Crystal & Space group & Case & Method & Remark & Result \\
\hline
Ni$_{25}$Pr$_{4}$ & P6$_{3}$/mmc, no. 194 & - & r2SCAN & - & volume per atom 13.2 A^3/atom \\
Zr$_{20}$Y$_{17}$N$_{40}$ & R3m, no. 160 & - & r2SCAN & - & mass per unit volume 6.19 g/cm³; crystal binding energy relative to isolated atoms 6.78 eV atom⁻¹; DOS at the Fermi level 0.148 per eV per atom \\
Au$_{4}$Cu$_{6}$Pt$_{8}$Ru$_{9}$ & Cm, no. 8 & - & r2SCAN & - & bulk modulus B 230 GPa \\
LuF3 & Pnma & - & HSE06 & - & computed band-gap energy 10.04 eV \\
SrBeF4 & P21/c & (110) surface & r2SCAN & - & surface energy γ 0.50 J m-2 \\
CuCaN & Pmmm, no. 47 & - & r2SCAN & - & volume per atom 15.2 A^3/atom \\
GaC$_{2}$H$_{6}$TeBr & P1, no. 1 & - & r2SCAN+rVV10 & - & E$_{form}$ -0.33 eV atom⁻¹ \\
ThCr2Si2-type Co$_2$Si$_2$Sm & - & (105) surface plane, non-spin-polarized & r2SCAN & - & work function 3.50 eV \\
Al$_{2}$Zn$_{2}$Ir$_{5}$NaAs & P4/nmm, no. 129 & - & r2SCAN & - & rigidity modulus 62 GPa; Young's modulus (Y) 158 GPa \\
Cd$_{2}$Pd$_{5}$Y & I4/mmm, no. 139 & - & r2SCAN & - & rigidity modulus 47 GPa; Young's modulus (Y) 125 GPa \\
TaW5TcO21 & P21 & no spin & r2SCAN & - & mass per unit volume 6.47 g/cm³; crystal binding energy relative to isolated atoms 6.30 eV atom⁻¹ \\
FeSrSi$_{4}$O$_{10}$ & P4/ncc, no. 130 & - & r2SCAN+U & the magnetic order is undecided & net spin moment 0.25 μB/atom \\
Ca$_{3}$Ba$_{2}$Si$_{2}$N$_{6}$ & C2/m, no. 12 & - & r2SCAN & - & rigidity modulus 38 GPa; Young's modulus (Y) 100 GPa \\
BaPd2Zn2 & I4/mmm & - & r2SCAN & - & bulk modulus B 69 GPa \\
GaHg$_{2}$KS$_{4}$ & I222, no. 23 & - & HSE06 & - & computed lowest direct bandgap 2.68 eV; computed SOC-corrected band gap 2.40 eV \\
δ′-dititanium nitride & - & - & r2SCAN & - & rigidity modulus 115 GPa; Young's modulus (Y) 289 GPa \\
NH4CuAl2(NH3)F8 & P1 & - & r2SCAN & - & mass per unit volume 2.77 g/cm³; decomposition energy ΔE$_{d}$ (compound minus competing phases) 65 meV/atom; crystal binding energy relative to isolated atoms 4.24 eV atom⁻¹ \\
Th$_{3}$Pr$_{5}$N$_{8}$ & R$\bar{3}$m, no. 166 & - & r2SCAN & - & volume per atom 17.6 A^3/atom \\
Nb$_{2}$CBi$_{2}$ & P$\bar{3}$m1, no. 164 & (0001) surface & r2SCAN & on (0001), next to Bi and Nb & kinetic barrier to dissociative adsorption of H$_{2}$ gas with the r2SCAN meta-GGA 2.82 eV; r2SCAN transition-state energy for H$_{2}$ dissociation 2.82 eV; DFT-r2SCAN energy of side-by-side H$_{2}$ dissociation products 1.98 eV \\
TiFe$_{2}$La$_{2}$Ca$_{2}$KSbO$_{12}$ & P$\bar{1}$, no. 2 & - & r2SCAN & - & rigidity modulus 48 GPa; Young's modulus (Y) 117 GPa \\
PdSbS & Pca21 & (010) surface & r2SCAN+rVV10 & - & surface energy γ 0.52 J m-2 \\
GaZnIO$_{6}$ & P4$_{2}$nm, no. 102 & against: GaN & DD-RSH-CAM & - & bandgap calculated with the DD-RSH-CAM functional 3.99 eV \\
SnIn$_{8}$Hg$_{2}$Se$_{3}$S$_{13}$ & Cm, no. 8 & - & r2SCAN+rVV10 & - & volume per atom 23.7 A^3/atom \\
Be2AsN3 & Cmc21 & - & r2SCAN & - & E$_{form}$ -0.69 eV atom⁻¹ \\